Mn<sub>4</sub>NiGa<sub>5</sub> intermetallic [P4/mmm] by LAK -> net spin moment 1.23 μB/atom
calcium lanthanum cobalt silicide CaLaCo<sub>2</sub>Si<sub>4</sub> [Amm2] by r2SCAN -> DOS within ~0.2 eV of E<sub>F</sub> 0.569 states/eV per atom
manganese cobalt phosphide MnCoP [P-62m], same cell size and shape as MnRhP by PBEsol -> net spin moment 1.04 μB/atom [measured: unstrained MnCoP (Pnma): saturation moment per atom 1 μB (approximate)]
Pt<sub>4</sub>CoAl<sub>5</sub> intermetallic [P4/mmm], [001], [100] shear strain component = +1.5% by PBEsol -> net spin moment 0.07 μB/atom
B<sub>6</sub>PBi<sub>3</sub>Sb<sub>2</sub> [P3m1] by PBEsol -> G<sub>Hill</sub> 74.32 GPa, E<sub>VRH</sub> 177.8 GPa, elastic tensor component C<sub>11</sub> 201.0 GPa, elastic tensor component C<sub>12</sub> 51.91 GPa, elastic tensor component C<sub>13</sub> 35.10 GPa, elastic tensor component C<sub>33</sub> 232.0 GPa
CoMn<sub>7</sub> intermetallic [Fm-3m] by SevenNet-0 (machine-learned potential) (remark: not the ground state) -> speed of sound (longitudinal, polycrystalline) 6.268 km/s, polycrystalline transverse sound velocity 2.520 km/s, elastic-constant Debye temperature T<sub>D</sub> 383.7 K
V<sub>5</sub>RhAl<sub>2</sub> intermetallic [P-4m2] by r2SCAN -> enthalpy of formation -0.39 eV per atom
K<sub>2</sub>CP<sub>2</sub> [C2/m] by MACE-MPA-0 (machine-learned potential) (remark: without LO-TO splitting) -> top zone-centre optical mode 1119 cm-1
PbHgSSe [P3m1] by HSEsol -> calculated E<sub>g</sub>^dir 1.293 eV, directional harmonic mean hole mass ⟨1/m<sub>h</sub>*⟩⁻¹ 0.522 m₀
NiGeO<sub>3</sub> [R-3], R-3 ordering, 25% unlike pairs by vdW-DF-C09 -> net spin moment 0.40 μB/atom
NbTiPt2S8 [C2/m] by rev-vdW-DF2 (remark: doubtful: it includes the strain energy of another functional's geometry) -> enthalpy of formation -0.92 eV per atom
Pd<sub>3</sub>Al intermetallic [Fm-3m] by HSE06 -> calculated bandgap energy 0.00 eV
dithallium sulfide (Tl<sub>2</sub>S) [P-3m1], same cell size and shape as Tl<sub>2</sub>Se by MS2 -> DOS within ~0.2 eV of E<sub>F</sub> 0.020 states/eV per atom
MoSe2 [C2/m], +1.5% biaxial strain in the (100) plane by rVV10 -> volume per atom 21.8 Å^3/atom
Zr2FeSi2 [C2/m] by MACE-MPA-0 (machine-learned potential) -> G<sub>Hill</sub> 89.66 GPa, E<sub>VRH</sub> 222.8 GPa, Poisson's ratio from the Hill-averaged bulk and shear moduli 0.243, speed of sound (longitudinal, polycrystalline) 6.576 km/s, polycrystalline transverse sound velocity 3.833 km/s, elastic-constant Debye temperature T<sub>D</sub> 502.1 K
Rh5MgAl4 [P4/mmm] by r2SCAN -> DOS within ~0.2 eV of E<sub>F</sub> 0.173 states/eV per atom